Computed values

formula; symmetry; case; theory; remark; result
wurtzite AlN; P63mc; Y on Al's site next to Zn on Al's site, charge 0, spin 1/2, about Cs symmetry, nucleus: N with 4 Al at 1.85 to 1.91 Å, 2.85 Å from the atom with the most spin, mean of 2 alike; PBEsol on HSE06 geometries; -; "isotropic ¹⁴N hfcc 0.32 MHz; ¹⁴N anisotropic hyperfine constant b (A∥ = a + 2b) 1.43 MHz; quadrupolar coupling constant C_Q for nitrogen-14 -0.37 MHz; spin density integrated over the atom's Voronoi cell 0.025 electrons"
reaction Hf(MeCp)2(CH3)* → Hf(MeCp)2* + CH3* on Hf/N-terminated HfN(100); -; -; rev-vdW-DF2; this method missed its lab check; activation energy (E_a) relative to the adsorbed reactant state 0.62 eV